Simulation summary

Within r²SCAN on HSE06 geometries, a silicon vacancy paired with magnesium replacing silicon (V_Si–Mg_Si) in 4H-SiC (4H polytype, charge +1, spin 3/2, on the quasi-cubic site of Si and the quasi-cubic site of Si, about C1 symmetry, nucleus: C with 3 Si at 1.85 to 1.87 Å and 1 Mg at 2.20 Å, 3.06 Å from the atom with the most spin) (remark: a state with opposed spins is lower; the ground state is unsure; in a test radical the isotropic part was over 25% off the all-electron value) is found to have an isotropic ¹³C hyperfine coupling a of 28.8 MHz and an axial ¹³C hyperfine coupling b (A∥ = a + 2b) of 16.0 MHz.